TiSnS3Se (Ima2), neutral Sn-on-Se antisite, 24-atom cell / PBE / density of states within about 0.4 eV of the Fermi level: 0.319 states/eV per atom